Calculated properties

Calculations on CsLa3Al2Si2Te2 (R-3m) with r²SCAN+rVV10 yield an average volume per atom of 29.7 Å³/atom.

Calculations on C7PbSnTa6Zr3 (No. 156) with r2SCAN yield an E_f of -0.69 eV/atom.

With r²SCANh, we obtain for Ca23O48PoW7Zr (No. 2) a computed bandgap energy of 1.99 eV.

Calculations on Ba3HfTi2N6 (C2/m) with r2SCAN yield an average volume per atom of 16.6 Å³/atom.

With r2SCAN, we obtain for Hf2Si2W (No. 127) a shear modulus G of 126 GPa and a Young's modulus E of 310 GPa.

Calculations on SrCaFeAlO5 (P212121) with r2SCAN yield a K_0 of 126 GPa.

With r2SCAN, we obtain for MgPt4Zn11 (No. 123) a density ρ of 11.21 g cm⁻³, a formation energy with respect to competing phases of 5 meV/atom, a cohesive energy of 3.00 eV/atom and a DOS at the Fermi level of 0.20 per eV per atom.

Calculations on a (001)-oriented surface of AcPbPd2 (No. 51) with RPBE yield an E_ad of C using RPBE of 4.08 eV, a ΔE_ads(CH3) at the RPBE level of 1.19 eV and a RPBE adsorption energy difference ΔE_C − ΔE_CH3 of 2.89 eV.

With r2SCAN, we obtain for K8N18O18Sc9Zr18 (No. 156) a net spin moment of 0.00 μB/atom.

With r²SCAN+rVV10, we obtain for HRb2Sb (No. 107) a net spin moment of 0.00 μB/atom.

Calculations on Si(P) in KMg2PTe (No. 12) with r2SCAN yield a room-temperature spectral width of the acceptor emission of 0.37 eV and a defect Huang-Rhys factor S of 14.5.

With HSE06, we obtain for Co2K4N7W2 (No. 2) a computed minimum direct band gap of 1.94 eV.